DFT results

orthorhombic Ta2NbTiN4 (Pmm2)
functional: DFT (r2SCAN)
volume: 10.5 Å³ per atom

monoclinic Ga3AlPN3 (Pm), -1.6% uniaxial strain along [100]
functional: DFT-PBEsol
energy relative to the unstrained cell: 2.876 meV/atom
uniaxial stress, positive in tension: -4.383 GPa

hexagonal MoNiAl (P-6m2)
functional: SevenNet-0 (machine-learned potential)
bulk modulus: 214 GPa

tetragonal Mn2PtGe (P4/mmm), -1.2% uniaxial strain along [100]
functional: HSE12
volume: 15.7 Å³ per atom

tetragonal Ti2VSi2 (P4/mbm), -0.5% uniaxial strain along [110]
functional: DFT (r2SCAN)
remark: without LO-TO splitting
top optical phonon: 496 cm⁻¹

monoclinic Cs2Te5 (C2/m)
functional: DFT (r2SCAN)
lattice constant a: 12.30 Å
lattice constant b: 9.591 Å
lattice constant c: 5.851 Å
density: 4.904 g/cm³
mean distance to the nearest neighbour: 3.142 Å
β of the conventional cell: 117.5 °

orthorhombic TiRhPtAu (Pmmm)
functional: DFT (r2SCAN)
lowest optical phonon at the zone centre (negative if imaginary): 76.67 cm⁻¹

orthorhombic In4AlP2N3 (Imm2)
functional: hybrid DFT (HSE06)
remark: doubtful: it includes the strain energy of another functional's geometry
energy of mixing from In4AlP5 and In4AlN5 in the Imm2 structure: 165.0 meV/atom

rhombohedral CsErS2 (R-3m)
functional: PBEsol+SOC
largest spin moment on one atom: 2.602 μB
largest orbital moment on one atom, in size: 3.154 μB

hexagonal LuAuSi (P6_3mc), on the lattice of LaAuSi
functional: DFT-PBEsol
density of states within about 0.2 eV of the Fermi level: 0.442 states/eV per atom
Drude plasma energy (mean over directions): 3.725 eV
Drude plasma energy (in the basal plane): 3.961 eV
Drude plasma energy (along c): 3.202 eV
resistivity times mean free path, ρλ (mean over directions): 19.20 10⁻¹⁶ Ω m²
resistivity times mean free path, ρλ (in the basal plane): 18.63 10⁻¹⁶ Ω m²

monoclinic Ti4RuPtSi4 (C2/m)
functional: DFT-PBEsol
volume: 14.6 Å³ per atom

rhombohedral CsNa2RhCl6 (R-3), at 8 GPa
functional: DFT-PBEsol
lowest optical phonon at the zone centre (negative if imaginary): 57.96 cm⁻¹
mean electronic relative permittivity: 3.813
long-wavelength refractive index (mean over directions): 1.953
birefringence (extraordinary less ordinary index): -0.077

tetragonal K2ScH5 (P4/mmm)
functional: hybrid DFT (HSE06)
remark: doubtful
mean electron mass: 0.96 electron masses

rhombohedral Hg2Zn4S5Se (R3m), -1% biaxial strain in the (0001) plane
functional: CAM-B3LYP
theoretical band gap: 4.07 eV

LuZrN2 (R-3m)
functional: DFT-PBEsol
volume: 12.3 Å³ per atom

cubic Ni3SnN (Pm-3m)
functional: HSEsol
theoretical band gap: 0.00 eV